Task: estimate the DFT-PBEsol result for a neutral Al vacancy (next to 9 Al, 2 La and 1 Rh) in LaRhAl11 (P-1) (26-atom cell, from the pure elements).
Answer: ΔE$_f$ 0.74 eV

Task: estimate the MACE-MPA-0 (machine-learned potential) result for neutral antisite Ni on the Mn sublattice (14-fold site) in NiCo$_5$Mn$_4$ (P4/mmm, no. 123) (relative to the pure elements, supercell of 40 atoms).
Answer: ΔE$_f$ 0.54 eV

Task: estimate the DFT (r2SCAN) result for Ag$_2$ScY$_3$ (P4/mmm, no. 123).
Answer: E$_{form}$ -0.19 eV/atom

Q: What does DFT-PBEsol give for the (110) surface of In$_3$AuTi$_4$ (P4/mmm, no. 123) (8.3-Å-thick slab)?
A: The density of states within about 0.2 eV of the Fermi energy is 1.305 states/eV per atom.

Task: estimate the DFT (LDA) result for a substitutional Zn impurity at the Co site in Co$_2$BaGe$_2$ (I4/mmm, no. 139) (25% Zn doping).
Answer: density of states within about 0.4 eV of the Fermi energy 0.713 states/eV per atom, net spin magnetization integrated over the cell 0.001 μ_B, largest local spin magnetic moment μ$_{spin}$ 0.000 μ_B and degree of spin polarisation around E$_F$ -3.09 %

Task: estimate the PBEsol+DMFT result for Ga$_3$Mn$_8$Ge (Amm2, no. 38).
Answer: theoretical energy gap 0.00 eV

Task: estimate the MACE-MPA-0 (machine-learned potential) result for HgCdPdK$_2$Cl$_8$ (Cm, no. 8) (remark: doubtful: the cell and its end members may not have kept one structure).
Answer: ΔH$_{mix}$ relative to K$_2$PdHg$_2$Cl$_8$ (C2/m) and K$_2$PdCd$_2$Cl$_8$ (C2/m) 6.059 meV per atom

Task: estimate the HSEsol result for a thin (10$\bar{1}$0)-oriented layer of In$_2$Sc$_3$Mg (around 9 Å thick, {211} surface in the parent cubic setting, substitutional Al on the outermost In sites).
Answer: density of states within about 0.2 eV of the Fermi energy 0.735 states/eV per atom